{"formula": "a free-standing (010) film of 6 cation layers cut from polar orthorhombic (Pca21) ZrO2", "case": "polar axis c, 2×1 cell, bare, doped with 2 N for O and 1 O vacancy per 54 Å² cell, dopants in the second cation layer", "xc": "r²SCAN on r²SCAN+rVV10 geometries", "remark": "not checked against measurements; the doped film is only metastable", "E_sol (NH3 in, H2O out) [eV per N]": 2.559, "doping-induced change in the vacuum level difference (dopant-side surface minus opposite surface) [eV]": -0.27}